Simulation summary

At the DFT-PBEsol level, monoclinic La2MgO6Ti [P2_1/m, No. 11] shows a density of 6.12 g/cm3. At the DFT-r2SCAN level, Rb2SrBeI6 [C2/c] shows an atomic volume of 50 Å3/atom.